When rock-salt ZnO [Fm-3m] is calculated with PBE0@PBE, the calculated lowest direct bandgap is 4.481 eV. When ZnO (wurtzite, P63mc) is measured, the band gap is 3.2 eV.
When antifluorite Na2S [Fm-3m] is calculated with PBEsol, the lattice parameter a is 6.509 angstrom, the crystal density is 1.879 g/cc and the mean distance to the closest neighbouring atom is 2.819 angstrom. Measurements on it find a = 6.526 Å (antifluorite) and a density of 1.856 g/cm³ (C1).
We ran LDA (VWN) on rock-salt LaS [Fm-3m] and found that its mean density of states in a window of roughly ±0.2 eV centred on E_F is 0.558 states/eV per atom and its mean Fermi velocity ⟨v_F⟩ is 7.078 10⁵ m/s.
When Y2AsPO8 [I-4m2] is calculated with PBEsol, the calculated energy band gap is 4.22 eV.
We ran HSE06@PBE on half-Heusler PtHfGe (+0.8% uniaxial strain along [001]) and found that its calculated energy band gap is 1.35 eV.
When ZnBeS2 [P-4m2] is calculated with GLLB-SC, the orientationally averaged effective hole mass (harmonic average) is 0.476 m_e.
We ran rSCAN on zinc-blende AlSb (-1.5% uniaxial strain along [110]) and found that its ΔE vs. the undeformed cell is 1.831 meV per atom and its uniaxial tensile stress (negative in compression) is -1.322 GPa.
We ran PBE+D3 on GaBP2 [P-4m2] and found that its calculated energy band gap is 0.37 eV.
When NaCl-type BaSe is calculated with WC, the calculated energy band gap is 1.84 eV. When it is measured, the band gap is 3.42 eV (NaCl structure, 2 K, indirect, X-Gamma).
When scheelite-type ZrSiO4 is calculated with PBEsol, the elastic stiffness constant C33 is 342.3 GPa, the elastic stiffness constant C44 is 94.72 GPa, the ν_VRH is 0.304, the v_L (polycrystal) is 8.679 km s⁻¹, the transverse acoustic velocity v_T in polycrystalline form is 4.608 km s⁻¹ and the Θ_D (elastic) is 716.7 K. In the lab, ZrSiO4 (metamict zircon) shows a transverse speed of sound of 4.086 km/s (298 K, metamict, Hill average of single-crystal constants, ultrasonic pulse). In the lab, ZrSiO4 (phase not stated) shows a Poisson's ratio of 0.25 (298 K). In the lab, ZrSiO4 (zircon, I41/amd) shows a Debye temperature of 725 K (from elastic constants set iii). In the lab, ZrSiO4 (zircon, metamict) shows a longitudinal speed of sound of 8.308 km/s (single crystal, 298 K, metamict (radiation-damaged), Hill average from single-crystal elastic constants, ultrasonic pulse).
We ran PBE+D3 on B2NP [Cm] (-0.75% uniaxial strain along [010]) and found that its ΔE vs. the undeformed cell is 0.913 meV per atom and its uniaxial tensile stress (negative in compression) is -3.649 GPa.
When Li2SiN2 [I4/mmm] is calculated with r2SCAN, the m_e* is 0.38 m_e.